Calculated properties

Boltzmann equation in the hybrid HSE06 gives InKTe₂ (space group I4/mcm) a share of the lattice thermal conductivity that is tunnelling between modes at 300 K by the Boltzmann equation in HSE06 of 5.80 %, a ratio of the best direction's lattice thermal conductivity to the worst's at 300 K by the Boltzmann equation in HSE06 of 4.05, a lattice thermal conductivity in its worst direction at 300 K by the Boltzmann equation in HSE06 of 0.56 W/(m K), a mean width of the phonons, as a share of their frequency, at 300 K by the Boltzmann equation in HSE06 of 3.50 % and a mean lattice thermal conductivity in HSE06 at 300 K of 1.14 W/(m K).
Boltzmann equation in the hybrid HSE06 gives pyrochlore yttrium digermanate (space group Fd3̄m) a share of the lattice thermal conductivity that is tunnelling between modes at 300 K by the Boltzmann equation in HSE06 of 9.66 %, a ratio of the best direction's lattice thermal conductivity to the worst's at 300 K by the Boltzmann equation in HSE06 of 1.00, a lattice thermal conductivity in its worst direction at 300 K by the Boltzmann equation in HSE06 of 6.33 W/(m K), a mean width of the phonons, as a share of their frequency, in HSE06 at 300 K of 2.5 % and a mean lattice thermal conductivity in HSE06 at 300 K of 6.33 W/(m K).
Boltzmann equation in the hybrid HSE06 gives Zr(SO4)2 (space group Pnma) a share of the lattice thermal conductivity that is tunnelling between modes at 300 K by the Boltzmann equation in HSE06 of 46.03 %, a ratio of the best direction's lattice thermal conductivity to the worst's at 300 K by the Boltzmann equation in HSE06 of 1.39, a lattice thermal conductivity in its worst direction at 300 K by the Boltzmann equation in HSE06 of 1.13 W/(m K), a mean width of the phonons, as a share of their frequency, at 300 K by the Boltzmann equation in HSE06 of 6.67 % and a mean lattice thermal conductivity in HSE06 at 300 K of 1.32 W/(m K).
Boltzmann equation in the hybrid HSE06 predicts that wurtzite gallium monophosphide has a share of the lattice thermal conductivity that is tunnelling between modes at 300 K by the Boltzmann equation in HSE06 of 0.04 %, a ratio of the best direction's lattice thermal conductivity to the worst's at 300 K by the Boltzmann equation in HSE06 of 1.06, a lattice thermal conductivity in its worst direction at 300 K by the Boltzmann equation in HSE06 of 109.28 W/(m K), a mean width of the phonons, as a share of their frequency, at 300 K by the Boltzmann equation in HSE06 of 0.54 % and a mean lattice thermal conductivity in HSE06 at 300 K of 113.9 W/(m K). As measured, GaP (zincblende, F-43m) has a thermal conductivity of 0.8 W/(cm K) (300 K).
Boltzmann equation in the hybrid HSE06 predicts that rock-salt MgS (space group Fm-3m) has a share of the lattice thermal conductivity that is tunnelling between modes at 300 K by the Boltzmann equation in HSE06 of 1.33 %, a ratio of the best direction's lattice thermal conductivity to the worst's at 300 K by the Boltzmann equation in HSE06 of 1.00, a lattice thermal conductivity in HSE06 at 300 K in the worst direction of 15.7 W/(m K), a mean width of the phonons, as a share of their frequency, at 300 K by the Boltzmann equation in HSE06 of 1.48 % and a mean lattice thermal conductivity at 300 K by the Boltzmann equation in HSE06 of 15.72 W/(m K).
Boltzmann equation in the hybrid HSE06+D3 predicts that Ca2BN (space group C2/m) has a share of the lattice thermal conductivity that is tunnelling between modes at 300 K by the Boltzmann equation in HSE06 of 0.95 % and a mean width of the phonons, as a share of their frequency, at 300 K by the Boltzmann equation in HSE06 of 1.14 %.
Boltzmann equation in the hybrid HSE06 gives Mg4HgS5 (space group R3m) a share of the lattice thermal conductivity that is tunnelling between modes at 300 K by the Boltzmann equation in HSE06 of 2.22 %, a ratio of the best direction's lattice thermal conductivity to the worst's at 300 K by the Boltzmann equation in HSE06 of 7.18, a lattice thermal conductivity in its worst direction at 300 K by the Boltzmann equation in HSE06 of 1.49 W/(m K), a mean width of the phonons, as a share of their frequency, at 300 K by the Boltzmann equation in HSE06 of 1.73 % and a mean lattice thermal conductivity in HSE06 at 300 K of 7.6 W/(m K).
Boltzmann equation in the hybrid HSE06 gives trizinc divanadate (space group C2/m) a share of the lattice thermal conductivity that is tunnelling between modes at 300 K by the Boltzmann equation in HSE06 of 16.52 %, a ratio of the best direction's lattice thermal conductivity to the worst's at 300 K by the Boltzmann equation in HSE06 of 1.33, a lattice thermal conductivity in its worst direction at 300 K by the Boltzmann equation in HSE06 of 2.87 W/(m K), a mean width of the phonons, as a share of their frequency, in HSE06 at 300 K of 4.8 % and a mean lattice thermal conductivity in HSE06 at 300 K of 3.27 W/(m K).